DFT results

Ni2Se3 (R-3c, No. 167), (10-11) surface plane, 5.0-Å-thick slab by r2SCAN meta-GGA → γ_surf 0.53 J m⁻²
KPrO2 (R-3m) by HISS → net magnetization 0.50 μ_B/atom
RuCo4Cu4 (I4/mmm) by r2SCAN meta-GGA → density 9.426 g/cc, mean NN distance 2.467 Å, a-axis length 7.579 Å, c 3.625 Å, mean Co–neighbor distance (12 nearest neighbors) 2.521 Å
Ca2Zn4InGa3 (P-4m2), neutral Zn vacancy (site 1 of 3), 30-atom cell by DFT-LDA → DOS within ~0.4 eV of EF 0.379 states/eV per atom
Co2Pt5Ni3 (C2/m, No. 12), (100) surface plane, 16.3-Å-thick slab by SOGGA (remark: doubtful: it includes the strain energy of another functional's geometry) → γ_surf 2.75 J m⁻²
Ba2Ag2AsSb (P-6m2, No. 187) by HISS → calculated minimum direct band gap 0.665 eV, hole conductivity effective mass (directional harmonic mean) 0.119 m_e
Ti8Al2C3N3 (P-3m1, No. 164) by r2SCAN meta-GGA → DOS within ~0.4 eV of EF 0.311 states/eV per atom
BaRh2GeP, (100) film, about 8 Å thick, with Co for the outermost Rh by r2SCAN meta-GGA → DOS within ~0.2 eV of EF 0.396 states/eV per atom
La8P4Se3 (C2/m, No. 12) by HSE06 hybrid DFT → calculated bandgap energy 0.00 eV
NiHfAs2, (100) slab, film thickness ~10 Å, plane indexed on the ordered lattice, Bi replacing the outermost As atoms by HSEsol → DOS within ~0.2 eV of EF 0.444 states/eV per atom
Ba2ThAg2Se5 (C2/m, No. 12), (010) surface plane, 4.3-Å-thick slab by r2SCAN meta-GGA → calculated bandgap energy 2.43 eV
α-SnO (P4/nmm, No. 129), Ge-for-Sn substitution (Ge_Sn), substitution level 1/16 by MACE-MPA-0 (machine-learned potential) (remark: doubtful: it includes the strain energy of another functional's geometry) → ΔE_sub 0.59 eV